* silicon-rich hydrogenated amorphous silicon nitride (SiN:H) with 13% H (modelled as Si52N56H16), reaction Si-H + H2 → Si-H + H2 of one molecule with one Si-H bond, at one 1.5 Å bond picked for a low transition state, with the attacked Si bonded to 1 H, 1 N and 2 Si, and the leaving H to 1 Si: r2SCAN+rVV10 (remark: not checked against measurements; the glass is a bond-switching model) initial-state energy (molecule next to the bond) referenced to the free gas and the bare glass 1.39 eV
* SiOₓ (amorphous, x = 1.75, cell formula Si40O70), reaction Si-Si + HCl → Si-Cl + H-Si of one molecule with one Si-Si bond, one bond (d = 2.3 Å) picked for its low-lying product, attacked Si with 3 O and 1 Si neighbours, leaving Si with 3 O and 1 Si neighbours at 110°, 110°, 111° to the bond: r2SCAN+rVV10 (remark: not checked against measurements; the glass is a bond-switching model) initial-state energy (molecule next to the bond) referenced to the free gas and the bare glass -0.45 eV
* amorphous SiOCN with 11 at.% H (Si40O40N18C10H14 model), reaction Si-C + H2S → Si-SH + H-C of one molecule with one Si-C bond, one low-TS site: 2.03 Å Si–C bond, target Si with 1 O, 1 N and 2 C nearest neighbours, departing C with 4 Si nearest neighbours at angles of 99°, 115° and 116° to the bond: PBE0-D3(BJ) on r2SCAN+rVV10 geometries (remark: not checked against measurements; the glass is a bond-switching model) initial-state energy (molecule next to the bond) referenced to the free gas and the bare glass -0.63 eV
* BSG (Si30B8O72, B:Si = 4:15), reaction Si-O + H2 → Si-H + H-O of one molecule with one Si-O bond, scission of a representative 1.63 Å bond, with 4 O around the attacked silicon and 2 Si subtending 124° at the leaving oxygen: r2SCAN+rVV10 (remark: not checked against measurements; the glass is a bond-switching model) initial-state energy (molecule next to the bond) referenced to the free gas and the bare glass -0.11 eV